Calculations on the neutral complex [Y(OH)3(H2O)4] in water (capped octahedral, singlet) with ωB97M-V/SMD//B3LYP-D4 with no outer waters yield a lowest Wiberg bond order from Y to hydroxide of 0.52, a highest Wiberg bond order from Y to hydroxide of 0.64, a lowest Wiberg bond order from Y to water of 0.20 and a highest Wiberg bond order from Y to water of 0.27.